DFT results

| Formula | Symmetry | System | Functional | Remark | Electron affinity [eV] |
|---|---|---|---|---|---|
| MgCd4O5 | I4/mmm | (110) surface, 6.9 Å film | GGA-PBEsol | - | 4.64 |
| RbVCl₆(010) | No. 12 | 17.2 Å film | GGA-PBEsol | - | 6.34 |
| Mn₂CoO₆ | No. 12 | free-standing 2D crystal, 1 layer | HSE06+D3(BJ) | not the ground state | 6.73 |
| In₃GaAs₄(112̄0) | No. 156 | 6.3 Å film | r2SCAN meta-GGA | - | 4.22 |
| antimony thiophosphate(110) | No. 20 | 5.4 Å film | SCAN | - | 3.61 |
| Cd₂Mn₃O₈(110) | No. 12 | 10.0 Å film | r2SCAN meta-GGA | not the ground state | 4.71 |
| SrCuO₆I(112̄0) | No. 149 | 5.1 Å film | HISS | - | 4.68 |
| MgLa₂SiO₆(100) | No. 87 | 10.7 Å film | r2SCAN meta-GGA | - | 2.13 |
| KGeVCl₆(112̄0) | No. 149 | 13.0 Å film | HSE06 hybrid DFT | - | 4.60 |
| monoclinic fergusonite lutetium orthoniobate(010) | - | 10.8 Å film | rev-vdW-DF2 | - | 3.96 |
| Sb₃AsS₆ | - | neutral As-on-Sb antisite defect (As_Sb) (3-fold site) in a sheet, 40-atom cell | GGA-PBEsol | doubtful | 4.53 |
| WMoSeTe₃ | - | S dopant on a Te site (S_Te) (site 1 of 3) in a sheet, 1 in 18 | GGA-PBEsol | doubtful | 3.81 |
| BaCaSn(010) | No. 62 | 10.5 Å film | HISS | - | 2.32 |
| MgGaNO | Pca21 | (100) surface, 5.6 Å film | SOGGA | - | 3.26 |
| CsNa2H2F | Immm | (010) surface, 11.5 Å film | GGA-PBEsol | - | 0.85 |
| In₄GaAs₃Sb₂(112̄0) | No. 160 | 8.7 Å film | DFT-LDA | - | 4.17 |